Compound & Symmetry & System & Functional & Result & lab value \\
\hline
BiSbTe (101) & Pnma & top layer BiTe, then Te & r²SCAN+rVV10 & displacement of surface bismuth atoms away from the middle of the slab -0.11 Å; displacement of surface tellurium atoms away from the middle of the slab 0.13 Å & - \\
chalcopyrite copper gallium selenide (101) & I-42d & top layer Se, then Ga, Se and Ga, from the bulk band edges & DFT (r2SCAN) & electron affinity (EA) 4.55 eV & CuGaSe2 (I-42d): electron affinity = 4 eV \\
CsSeCN & Pnma & (100) surface, ending in Se over C (out of CsC), N, Cs (out of CsC) and Se, from the bulk band edges & hybrid DFT (HSE06) & electron affinity (EA) 2.27 eV & - \\
Ca₈SnN₂ & Immm & - & r²SCAN+rVV10 & calculated monolayer band gap 0.00 eV & - \\